- monoclinic CmPN₃ (P2₁, no. 4): r²SCAN number of electrons in occupied 2p states per N atom 4.1, normalized first moment of the occupied N 2p projected density of states about E_F -3.04 eV
- orthorhombic Y₂PdAu₃ (Pmm2, no. 25): r²SCAN number of electrons in occupied 4d states per Y atom 2.0, normalized first moment of the occupied Y 4d projected density of states about E_F -2.80 eV, number of electrons in occupied 4d states per Pd atom 9.4, normalized first moment of the occupied Pd 4d projected density of states about E_F -2.90 eV, number of electrons in occupied 5d states per Au atom 9.6, normalized first moment of the occupied Au 5d projected density of states about E_F -4.81 eV
- Ca4InGa3 (Pmm2): r²SCAN number of electrons in occupied 4p states per Ga atom 2.8, normalized first moment of the occupied Ga 4p projected density of states about E_F -1.64 eV
- hexagonal RaPtO₃ (P6₃mc, no. 186): r²SCAN number of electrons in occupied 5d states per Pt atom 7.7, Pt 5d-band center vs. VBM (occupied states) -3.88 eV, number of electrons in occupied 2p states per O atom 5.0, O 2p-band center vs. VBM (occupied states) -3.36 eV
- tetragonal Fr₂NbBr₄Cl₂ (I4/mmm, no. 139): r2SCAN+rVV10 number of electrons in occupied 4d states per Nb atom 3.6, number of electrons in occupied 4p states per Br atom 5.5, Br 4p-band center vs. VBM (occupied states) -2.88 eV, number of electrons in occupied 3p states per Cl atom 5.4, Cl 3p-band center vs. VBM (occupied states) -3.96 eV
- trigonal LiSrAlSb₂ (P3m1, no. 156): r2SCAN+rVV10 number of electrons in occupied 3p states per Al atom 1.9, number of electrons in occupied 5s states per Sb atom 1.6, Sb 5s-band center vs. VBM (occupied states) -9.30 eV, number of electrons in occupied 5p states per Sb atom 4.3, Sb 5p-band center vs. VBM (occupied states) -2.24 eV
- rhombohedral PbZnIn₂O₆ (R3, no. 146): r²SCAN number of electrons in occupied 6s states per Pb atom 0.9, Pb 6s-band center vs. VBM (occupied states) -6.85 eV, number of electrons in occupied 6p states per Pb atom 0.9, Pb 6p-band center vs. VBM (occupied states) -3.16 eV, number of electrons in occupied 3d states per Zn atom 9.9, Zn 3d-band center vs. VBM (occupied states) -3.95 eV
- Mg5SnCl12 (C2/m): r2SCAN+rVV10 number of electrons in occupied 5s states per Sn atom 2.0, Sn 5s-band center vs. VBM (occupied states) -4.45 eV, number of electrons in occupied 5p states per Sn atom 1.4, number of electrons in occupied 3p states per Cl atom 5.7, Cl 3p-band center vs. VBM (occupied states) -3.02 eV
- monoclinic BiMgVO₅ (P2₁/c, no. 14): r²SCAN number of electrons in occupied 2p states per O atom 5.0, O 2p-band center vs. VBM (occupied states) -2.20 eV
- cubic ZrAgAuZn (F4̄3m, no. 216): r²SCAN number of electrons in occupied 4d states per Zr atom 3.5, normalized first moment of the occupied Zr 4d projected density of states about E_F -2.39 eV, number of electrons in occupied 4d states per Ag atom 9.8, normalized first moment of the occupied Ag 4d projected density of states about E_F -5.36 eV, number of electrons in occupied 5d states per Au atom 9.6, normalized first moment of the occupied Au 5d projected density of states about E_F -5.18 eV
- trigonal strontium metaniobate (SrNb₂O₆) (P3̄1m, no. 162): r²SCAN number of electrons in occupied 4d states per Nb atom 2.5, Nb 4d-band center vs. VBM (occupied states) -3.33 eV, number of electrons in occupied 2p states per O atom 4.9, O 2p-band center vs. VBM (occupied states) -1.76 eV
- orthorhombic AuScSnSe₃ (Pnma, no. 62): r2SCAN+rVV10 number of electrons in occupied 5d states per Au atom 9.6, Au 5d-band center vs. VBM (occupied states) -4.20 eV, number of electrons in occupied 3d states per Sc atom 1.6, number of electrons in occupied 5s states per Sn atom 1.8, Sn 5s-band center vs. VBM (occupied states) -6.39 eV, number of electrons in occupied 5p states per Sn atom 2.0
- monoclinic Y₃Pd₂Ga₄ (C2/m, no. 12): r²SCAN number of electrons in occupied 4d states per Y atom 2.0, normalized first moment of the occupied Y 4d projected density of states about E_F -2.00 eV, number of electrons in occupied 4d states per Pd atom 9.2, normalized first moment of the occupied Pd 4d projected density of states about E_F -3.54 eV, number of electrons in occupied 4s states per Ga atom 1.1, normalized first moment of the occupied Ga 4s projected density of states about E_F -6.61 eV
- monoclinic europium oxyhydroxide: r²SCAN number of electrons in occupied 1s states per H atom 0.3, H 1s-band center vs. VBM (occupied states) -6.32 eV
- TbRh3B (Pm-3m): r²SCAN number of electrons in occupied 5d states per Tb atom 2.0, normalized first moment of the occupied Tb 5d projected density of states about E_F -2.67 eV, number of electrons in occupied 4d states per Rh atom 8.3, normalized first moment of the occupied Rh 4d projected density of states about E_F -2.55 eV, number of electrons in occupied 2p states per B atom 2.4, normalized first moment of the occupied B 2p projected density of states about E_F -4.34 eV
- monoclinic K₃TmSc₂S₆ (C2/m, no. 12): r²SCAN number of electrons in occupied 3p states per K atom 6.0, K 3p-band center vs. VBM (occupied states) -13.12 eV, number of electrons in occupied 5d states per Tm atom 1.8, number of electrons in occupied 3d states per Sc atom 1.5, number of electrons in occupied 3p states per S atom 5.0, S 3p-band center vs. VBM (occupied states) -1.73 eV
- cubic MoMnSb (F4̄3m, no. 216): r²SCAN number of electrons in occupied 5p states per Sb atom 3.5, normalized first moment of the occupied Sb 5p projected density of states about E_F -4.28 eV
- orthorhombic MgMn₂O(PO₄)₂ (Pnma, no. 62): r2SCAN+U number of electrons in occupied 3d states per Mn atom 4.9, Mn 3d-band center vs. VBM (occupied states) -3.79 eV, number of electrons in occupied 3p states per P atom 1.0, P 3p-band center vs. VBM (occupied states) -6.40 eV, number of electrons in occupied 2p states per O atom 5.1, O 2p-band center vs. VBM (occupied states) -4.08 eV
- monoclinic C₁₄H₁₁Cl₂NO (Cc, no. 9): r2SCAN+rVV10 number of electrons in occupied 2p states per C atom 2.7, C 2p-band center vs. VBM (occupied states) -4.72 eV, number of electrons in occupied 1s states per H atom 0.7, H 1s-band center vs. VBM (occupied states) -5.50 eV, number of electrons in occupied 2p states per O atom 4.7, O 2p-band center vs. VBM (occupied states) -3.23 eV
- Y2Rh3Pt (R-3m): r²SCAN number of electrons in occupied 4d states per Y atom 2.0, normalized first moment of the occupied Y 4d projected density of states about E_F -2.80 eV, number of electrons in occupied 4d states per Rh atom 8.3, normalized first moment of the occupied Rh 4d projected density of states about E_F -2.62 eV, number of electrons in occupied 5d states per Pt atom 8.9, normalized first moment of the occupied Pt 5d projected density of states about E_F -3.92 eV
- RbCrV2O7 (P2/c): r2SCAN+U number of electrons in occupied 2p states per O atom 4.8, O 2p-band center vs. VBM (occupied states) -3.28 eV
- CaYRh2Ga (Imm2): r²SCAN number of electrons in occupied 4d states per Y atom 1.9, normalized first moment of the occupied Y 4d projected density of states about E_F -2.24 eV, number of electrons in occupied 4d states per Rh atom 8.6, normalized first moment of the occupied Rh 4d projected density of states about E_F -2.26 eV, number of electrons in occupied 4s states per Ga atom 1.3, normalized first moment of the occupied Ga 4s projected density of states about E_F -6.83 eV
- monoclinic KNiTc₂O₈ (C2/m, no. 12): r2SCAN+U number of electrons in occupied 2p states per O atom 4.8, normalized first moment of the occupied O 2p projected density of states about E_F -5.34 eV
- rhombohedral RbK₂Rh₃F₁₂ (R3̄m, no. 166): r²SCAN number of electrons in occupied 2p states per F atom 5.6, F 2p-band center vs. VBM (occupied states) -4.28 eV
- Nb3WTe7Se (R3m): r2SCAN+rVV10 number of electrons in occupied 4d states per Nb atom 4.3, normalized first moment of the occupied Nb 4d projected density of states about E_F -2.29 eV, number of electrons in occupied 5d states per W atom 5.0, normalized first moment of the occupied W 5d projected density of states about E_F -2.92 eV, number of electrons in occupied 5s states per Te atom 1.8, normalized first moment of the occupied Te 5s projected density of states about E_F -11.21 eV
- tetragonal Ba₂IrPdGe (P4/nmm, no. 129): r²SCAN number of electrons in occupied 4s states per Ge atom 1.6, normalized first moment of the occupied Ge 4s projected density of states about E_F -9.09 eV, number of electrons in occupied 4p states per Ge atom 3.2, normalized first moment of the occupied Ge 4p projected density of states about E_F -3.47 eV
- orthorhombic ScTaRh₂Bi₂ (Pmn2₁, no. 31): r²SCAN number of electrons in occupied 3d states per Sc atom 1.8, Sc 3d-band center vs. VBM (occupied states) -2.00 eV, number of electrons in occupied 5d states per Ta atom 3.8, Ta 5d-band center vs. VBM (occupied states) -2.62 eV, number of electrons in occupied 4d states per Rh atom 8.4, Rh 4d-band center vs. VBM (occupied states) -3.05 eV
- VCoNiZn (P4mm): r²SCAN number of electrons in occupied 3d states per Zn atom 10, normalized first moment of the occupied Zn 3d projected density of states about E_F -7.38 eV
- trigonal KMnPuBr₆ (P3̄1c, no. 163): r2SCAN+U number of electrons in occupied 3p states per K atom 6.0, K 3p-band center vs. VBM (occupied states) -12.74 eV, number of electrons in occupied 3d states per Mn atom 5.2, Mn 3d-band center vs. VBM (occupied states) -3.47 eV, number of electrons in occupied 6d states per Pu atom 1.8, number of electrons in occupied 5f states per Pu atom 5.2
- monoclinic PbGaIBr₄ (C2/m, no. 12): r2SCAN+rVV10 number of electrons in occupied 5p states per I atom 5.2, I 5p-band center vs. VBM (occupied states) -0.74 eV, number of electrons in occupied 4p states per Br atom 5.3, Br 4p-band center vs. VBM (occupied states) -1.61 eV
- rhombohedral YAu₂Zn (R3̄m, no. 166): r²SCAN number of electrons in occupied 4d states per Y atom 2.3, normalized first moment of the occupied Y 4d projected density of states about E_F -2.88 eV, number of electrons in occupied 5d states per Au atom 9.7, normalized first moment of the occupied Au 5d projected density of states about E_F -5.03 eV, number of electrons in occupied 3d states per Zn atom 10, normalized first moment of the occupied Zn 3d projected density of states about E_F -7.58 eV
- CoPaF6 (R-3): r2SCAN+U number of electrons in occupied 2p states per F atom 5.5, F 2p-band center vs. VBM (occupied states) -6.68 eV